Crystal, Space group, Case, Method, Remark, Result
amorphous Ga-Zn-O with Ga:Zn = 5:1, -, "Ga atom (bonded to 4 O at 1.84 to 1.87 Å), quenched structure 8, no defects", r2SCAN with semicore states, such values missed their lab check; a learned potential made the glass, ⁷¹Ga C_Q 18.1 MHz
amorphous In-Ga-O with In:Ga = 1:1, -, "O atom (bonded to 1 In and 2 Ga at 1.85 to 2.29 Å), quenched structure 5, no defects", r2SCAN with semicore states, such values missed their lab check; a learned potential made the glass, nuclear quadrupole coupling constant C_Q of ¹⁷O 5.66 MHz
ferroelectric orthorhombic hafnium(IV) oxide, -, "defect pair of a carbon-for-oxygen substitution and an yttrium-for-hafnium substitution, charge 0, spin 1/2, on the O site with 4 Hf at a mean 2.18 Å, about C1 symmetry, nucleus: Hf with 6 O at 2.03 to 2.23 Å and 1 C at 2.21 Å, 2.21 Å from the atom with the most spin", r2SCAN on HSE06 geometries, the electron may be partly the host's own; the isotropic part lacks core polarization, isotropic component of the ¹⁷⁷Hf hyperfine tensor -13.4 MHz; ¹⁷⁷Hf anisotropic hyperfine parameter b (A∥ = a + 2b) 0.58 MHz
a-SiCN:H with 21 at.% H (modeled as Si46N32C26H28), -, "reaction Si-H + HCl → Si-Cl + H2 of one molecule with one Si-H bond, at one 1.49 Å bond picked for a low transition state, with the attacked Si bonded to 1 H and 3 C, and the leaving H to 1 Si, with the molecule beside it, before it reacts", r2SCAN+rVV10, the glass is a bond-switching model, distance between the attacked Si and the leaving H 1.49 Å; d(Si–Cl) between the attacked atom and the Cl from the molecule 3.90 Å; distance between the Cl of the molecule and the transferred H 1.33 Å; distance d between the departing hydrogen and the hydrogen being transferred 1.24 Å
monoclinic zirconium(IV) oxide, -, "defect pair of an aluminum-for-zirconium substitution and an oxygen vacancy, charge 0, spin 1/2, on the O site with 3 Zr at a mean 2.09 Å, about C1 symmetry, nucleus: O with 4 Zr at 2.16 to 2.28 Å, 2.23 Å from the atom with the most spin", r2SCAN on HSE06 geometries, in a test radical the isotropic part was over 25% off the all-electron value, isotropic hyperfine parameter a for ¹⁷O -7.47 MHz; A_dip(¹⁷O) (A∥ = A_iso + 2A_dip) -1.50 MHz
wurtzite AlN, P63mc, "Ga on Al's site next to a vacancy of N, net spin 1 μB at charge 0 and 0 μB at charge -1, in a metastable form at charge 0", DD-r2SCAN, -, E(0/-) - E_VBM 5.12 eV; E_CBM - E(0/-) 1.53 eV
Al segregant at the coincidence interface between Rh(111) and β-Si3N4(0001), -, "A = 1.56 nm² per solute, coincidence lattice of 25:3 surface meshes, azimuthal rotation 30°, Si3N4 strained by 2% and 2%", r2SCAN, "this method missed its lab check; an idealized interface, with no sites tried inside the Si3N4; the fracture surfaces are metastable; the host has moments that may be an artifact; includes a transfer of charge that parted faces wouldn't have", "change in ideal work of separation per segregant atom, Rice-Wang thermodynamic model, segregant on the Si3N4 fracture surface (negative if embrittling) 0.92 eV; areal change in work of separation caused by the solute (negative if embrittling), solute on the Si3N4 fracture surface 0.09 J/m²"
zinc-blende ZnS, F-43m, "Ag on Zn's site, net spin 1 μB at charge 0 and 0 μB at charge -1", DD-r2SCAN, -, "total mass-weighted distortion ΔQ (0/-1) 1.93 amu^½ Å; largest atom displacement on changing charge state, 0/-1 0.09 Å"
MoO2Br2* → MoO2Br* + Br* on Mo(321) precovered with 12.6 NH/nm², -, supercell area of 1.11 nm², rev-vdW-DF2, this method missed its lab check on clean surfaces' barriers; it may split as it lands; a ligand has nearly left the adsorbed molecule, activation barrier relative to the adsorbed reactant 0.14 eV
amorphous ZnSnO3, -, "reaction Zn-O + HF → Zn-F + H-O of one molecule with one Zn-O bond, at one 2.07 Å bond picked for a low transition state, with the attacked Zn bonded to 4 O, and the leaving O to 3 Zn and 1 Sn at angles of 97°, 111° and 125° to the bond", PBE0-D3(BJ) on r2SCAN+rVV10 geometries, a learned potential made the glass; the molecule falls apart with no barrier, calculated supercell band gap at Γ in the product state 3.15 eV
gaseous BH2(SiMe3), -, name: (trimethylsilyl)borane, binary-encounter-Bethe (BEB) theory on G0W0 levels//ωB97X-D3(BJ), not checked against measurements, total ionization cross section at an incident electron energy of 100 eV 15.4 Å²; total ionization cross section at an incident electron energy of 200 eV 11.8 Å²; total ionization cross section at an incident electron energy of 500 eV 6.72 Å²; total ionization cross section at an incident electron energy of 1000 eV 4.02 Å²
otherwise H-terminated 3C-SiC(001)-(2×1) surface, -, "reaction CH3* + H* → CH4(g) (recombinative desorption) at the two atoms of one dimer (Si-CH3 and Si-H), 1.52 nm² supercell", rev-vdW-DF2//r2SCAN+rVV10, r2SCAN+rVV10 missed its lab check on barriers; a higher saddle may lie on the way; other bonds change too, barrier height 3.38 eV; reverse barrier from the adsorbed products 1.02 eV
interstitial H in amorphous Ga-Zn oxide (Ga:Zn = 1:1), -, mean over sites, HSE06 + transition-state theory with r2SCAN prefactors, a learned potential made the glass; not checked against measurements; in r2SCAN it would probably ionise first at some sites; a larger cell would probably lower r2SCAN's barrier at some sites, "log10 hopping rate [s⁻¹], metal-bound H to OH, lowest-Ea hop, charge state -1, 250 °C 0.7"
α-cristobalite SiO2(101) with 4.9 single silanols per nm², -, "gain peak (mostly the O-H stretch of hydrogen-bonded OH bonded to Si; the lower in wavenumber of 2 such) in the infrared difference spectrum (after less before, reacting groups only, field normal to the surface, 20 cm-1 line width) of the step Ge-O-H* + Hf(NMe2)4 → Ge-O-Hf(NMe2)3* + HNMe2 (earlier: GeCl4 binds at O-H and loses Cl as HCl, then H2O replaces the grafted group's Cl with OH, releasing HCl (three times)), 1.6 nm² cell", r2SCAN+rVV10, not checked against measurements; the product may have lower forms, "integrated absorption intensity A gained per cell, as for one IR line of equal height 300 km/mol"
gas-phase ligand exchange Pt(CH3)2(cod) + SiH3N(CH3)2 → Pt(N(CH3)2)(CH3)(cod) + SiH3CH3, -, "cod: 1,5-cyclooctadiene", transition-state theory with Eckart tunneling on PBE0-D3(BJ)//ωB97X-D3(BJ), not checked against measurements, log₁₀[k∞(100 °C)/(cm³ molec⁻¹ s⁻¹)] -38.8; log₁₀[k∞(200 °C)/(cm³ molec⁻¹ s⁻¹)] -34.4; log₁₀[k∞(300 °C)/(cm³ molec⁻¹ s⁻¹)] -31.4; log₁₀[k∞(400 °C)/(cm³ molec⁻¹ s⁻¹)] -29.3
the reactant complex of the gas-phase addition WO2Cl2 + SiH3N(CH3)2 → WO(N(CH3)2)(SiH3O)Cl2, -, singlet, ωB97X-D3(BJ), -, Si-N bond length (bond that breaks during the reaction) 1.81 Å; silicon-nitrogen bond order from Mayer analysis for the bond that the reaction breaks 0.82; W–N distance (bond formed in the reaction) 2.28 Å; W-N MBO (bond formed on reaction) 0.46; Si–O distance (bond formed in the reaction) 3.45 Å; Si-O MBO (bond formed on reaction) 0.00
non-polar orthorhombic (Pbcn) Hf0.5Zr0.5O2 with Se on 3.12% of the anion sites, -, "fully relaxed Hf16Zr16O62Se2 supercell, one special quasi-random structure", PBEsol, not checked against measurements, shortest axis of the pseudocubic unit cell 5.000 Å; intermediate axis length of the pseudocubic unit cell 5.225 Å; longest pseudocubic lattice constant 5.711 Å
bare Ru(0001), -, "band of the skeletal bend at CH bonded to two C and N (mixed with the rock of CH3 bonded to C; Ru-N stretch of N bonded to two C and Ru; the highest in wavenumber of 3 such; one mode per cell) at the reacting site after the step SiH3(NiPr2) → SiH3* + NiPr2*, 1.0 nm² cell", PBEsol, not checked against measurements; the product may have lower forms, IR intensity per cell with the field normal to the surface 0.8 km/mol
(111)A-oriented GaAs with a clean 2×2 surface, -, "reaction AsH2C(CH3)3(g) → AsHC(CH3)3* + H* (dissociative adsorption; AsHC(CH3)3 goes to the Ga atom and H to the As atom) at two bonded surface atoms (bare Ga and bare As), 1.66 nm² supercell", r2SCAN+rVV10, -, "zero-point vibrational energy (ZPVE) correction to the barrier height, measured from the adsorbed state -0.10 eV; zero-point energy correction to the transition-state energy relative to the separated reactants -0.09 eV; zero-point energy correction to the adsorption energy before reaction 0.01 eV; zero-point correction to ΔE_rxn, from the separated reactants to the product -0.01 eV"
InGaZnO4, P2/m, "Al on Ga's site next to a vacancy of Ga, with its cations ordered, net spin 1 μB at charge 0 and 0 μB at charge -1", HISS + one-dimensional multiphonon theory with HSE06 coupling, "one charge is never the lowest (negative U); from an extrapolated curve; other routes probably dominate; such values missed their lab check badly, and real capture can be far faster", "direct non-radiative multiphonon capture cross-section for holes at room temperature, defect initially in charge state -1 1.4e-16 cm²"
B4 zinc monoxide, -, "defect pair of a silver-for-zinc substitution and a nitrogen-for-oxygen substitution, charge 0, spin 1, about C1 symmetry, nucleus: Zn with 3 O at 1.95 to 1.98 Å and 1 N at 1.97 Å, 1.97 Å from the atom with the most spin", DD-PBE0 on HSE06 geometries, the ground state is unsure, ⁶⁷Zn quadrupolar coupling constant CQ 5.63 MHz; integrated spin magnetization in the atom's Voronoi volume 0.024 electrons
vitreous Si4O5N2, -, "reaction Si-N + HCl → Si-Cl + H-N of one molecule with one Si-N bond, single representative site, d(Si–N) = 1.71 Å, attacked Si coordination: 1 O + 3 N, leaving N coordination: 3 Si, ∠Si–N–Si = 113° and 119° to the breaking bond", r2SCAN+rVV10, not checked against measurements; a learned potential made the glass, reactant complex energy with respect to the isolated molecule and the empty glass 0.07 eV
vitreous Ta2O5, -, "one Ne atom, at one cell's bottleneck, in a ring of 5 Ta and 5 O atoms, centred 1.72 Å from the nearest atom of the undisturbed glass, closest contact Ne to O 2.23 Å", r2SCAN on r2SCAN+rVV10 geometries, "not checked against measurements; a learned potential made the glass; the top is approximate, as no saddle converged", "permeation barrier (highest point on the lowest-barrier path through the glass, relative to the free gas) 1.48 eV; energy barrier for diffusion along the easiest path through the glass (highest point minus lowest-energy site) 1.46 eV"
bimolecular gas-phase abstraction step H + RhH(PF3)4 → Rh(PF3)4 + H2, -, -, ωB97M-V//ωB97X-D3(BJ), this method missed its lab check on transition metals' reaction enthalpies, ΔH of reaction at 298 K -112.6 kJ mol⁻¹; reaction free energy ΔG at 100 °C and 1 bar -125.6 kJ mol⁻¹; reaction free energy ΔG at 200 °C and 1 bar -129.0 kJ mol⁻¹; reaction free energy ΔG at 300 °C and 1 bar -132.3 kJ mol⁻¹; reaction free energy ΔG at 400 °C and 1 bar -135.6 kJ mol⁻¹
aqueous [PtCl(OH)3]²⁻, -, "square planar, singlet", ωB97M-V/SMD//B3LYP-D4 with 12 explicit outer waters, -, combined IAO charge of all outer-sphere H2O molecules -0.64 e
"In-Ga-Zn oxide (amorphous, 2:1:3 metal atomic ratio)", -, "Zn atom (bonded to 4 O; 2.91 Å from the defect) at interstitial H (charge +1; as a hydroxyl; nearest metals In at 2.5 Å, In at 2.7 Å, In at 2.8 Å, Zn at 2.9 Å and Zn at 3.1 Å)", LAK on r2SCAN geometries, such values missed their lab check; a learned potential made the glass, ⁶⁷Zn C_Q 32.6 MHz
tetragonal ordered AlSb0.5As0.5, "P-4m2, tetragonal", "nickel-for-aluminum substitution, ordered phase of the alloy", HSE06, "spin-orbit coupling matters here, and is left out; less sure for a partly filled d or f shell; this method missed its lab check", E(0/-) - E_VBM 0.35 eV; E_CBM - E(0/-) 0.99 eV
"I-terminated Si(100)-(2×1), one I per dimer atom", -, "etch step (*Si)2(*SiI)SiI + Br(g) → (*Si)2SiIBr + *SiI• (Br• breaking the Si-Si dimer bond), 1.18 nm² supercell", transition-state theory on r2SCAN+rVV10, this method missed its lab check on barriers; includes the strain of a crowded layer; semilocal DFT tends to lower or remove radicals' barriers; without the halogen atom's spin-orbit coupling, "log10 of the rate in s⁻¹ at which a free site reacts over the barrier with the gas at 1 Torr, 250 °C 0.1; log10 of the rate in s⁻¹ at which a free site reacts over the barrier with the gas at 1 Torr, 600 °C 1.5"
CH3CO on the Al-terminated (100) surface of NiAl, -, -, RPBE//rev-vdW-DF2, the same calculation in rev-vdW-DF2 missed its lab check, "ΔEf (vs. CH4(g), H2O(g), H2(g)) 1.24 eV"
bare Cu2O(111), -, "surface O atom (bonded to 3 Cu, and to Si of the adsorbate; 0.1 Å above the adsorbate-free surface's top heavy atom) beside reacted Si(nPr)Cl3 (split into C3H7Cl2Si (on Cu and O) and Cl (on Cu)), coverage 0.81 per nm²", HSE06 ΔSCF on r2SCAN+rVV10 geometries, "its lab check passed, but had no case like this; another termination may be more stable; the surface is metastable, as it has a lower form; includes a rearrangement of the slab; other products may be lower", "O 1s BE (vs. E_vac of the adsorbate-free surface, one-point calibration to experiment) 537.15 eV; O 1s BE shift from the substrate signal 1.47 eV"
Pca2₁ Hf0.25Zr0.75O2 with 3.12% Ti on the cation sites, -, "zero stress, one Zr24Hf7TiO64 SQS supercell, coherent switching, oxygen moving across the cation planes, Pbcm pathway", r2SCAN+rVV10, not checked against measurements, "energy barrier for polarization reversal 131.8 meV per formula unit; energy offset of the reversed-polarization state from the starting state, without dopant migration 0.1 meV per formula unit; spontaneous polarization Ps (half the switched charge along c) 67.6 μC/cm²"
W substituting for Cu at the coincidence interface of Al-terminated θ-CuAl2(001) with N-terminated WC-type TaN(0001), -, "A = 1.08 nm² per solute, coincidence lattice of 3:15 surface meshes, azimuthal rotation 15°, TaN strained by 0.1% and -3.7%", RPBE, "the same calculation in r2SCAN missed its lab check; an idealized interface, with no sites tried inside the TaN; the fracture surfaces are metastable; a lower, rearranged form isn't counted; may depend strongly on the coverage; the conductor would break within itself first", "change in ideal work of separation per segregant atom, Rice-Wang thermodynamic model, segregant on the CuAl2 fracture surface (negative if embrittling) -0.24 eV"